Simulation summary

When MgZnNiMnTi4O12 in P1 is calculated with r2SCAN+U, the OH adsorption free energy is 0.82 eV, the overpotential for water oxidation to O₂ is 0.46 V, the free energy change from *OH to *O is 1.69 eV and the unsigned offset of the step free energy ΔG(OH → O) from 1.6 eV is 0.09 eV.
We ran r2SCAN+U on Ca2V3O9 in Cc and found that its OH adsorption free energy is 0.23 eV, its overpotential for water oxidation to O₂ is 1.55 V and its free energy change from *OH to *O is 0.65 eV.
We ran r2SCAN+U on laihunite (Fe3Si2O8) (face: (1 0 2)) and found that its OH adsorption free energy is 0.45 eV.
We ran r2SCAN+U on FeO in C2/c and found that its OH adsorption free energy is 0.59 eV, its overpotential for water oxidation to O₂ is 0.88 V and its free energy change from *OH to *O is 2.11 eV.
We ran r2SCAN+U on Dy2FeSbO7 in Imma and found that its OH adsorption free energy is 1.99 eV, its overpotential for water oxidation to O₂ is 0.93 V, its free energy change from *OH to *O is 2.16 eV and its unsigned offset of the step free energy ΔG(OH → O) from 1.6 eV is 0.56 eV.
When Mg7FeVMo15O56 in P1 (face: (0 1 0)) is calculated with r2SCAN+U, the OH adsorption free energy is 2.47 eV.
We ran r2SCAN+U on LiMnO2 in Pmmn and found that its OH adsorption free energy is 1.19 eV, its overpotential for water oxidation to O₂ is 0.84 V, its free energy change from *OH to *O is 2.07 eV and its unsigned offset of the step free energy ΔG(OH → O) from 1.6 eV is 0.47 eV.
When columbite CdNb2O6 is calculated with DFT (r2SCAN), the OH adsorption free energy is 2.02 eV, the overpotential for water oxidation to O₂ is 0.90 V, the free energy change from *OH to *O is 2.13 eV and the unsigned offset of the step free energy ΔG(OH → O) from 1.6 eV is 0.53 eV.
When Li2FeTiO4 in Cm is calculated with r2SCAN+U, the OH adsorption free energy is 0.34 eV, the overpotential for water oxidation to O₂ is 0.62 V and the free energy change from *OH to *O is 1.85 eV.
When Al4V2O9 in P-3c1 is calculated with r2SCAN+U, the OH adsorption free energy is -0.34 eV, the overpotential for water oxidation to O₂ is 1.48 V and the free energy change from *OH to *O is 0.16 eV.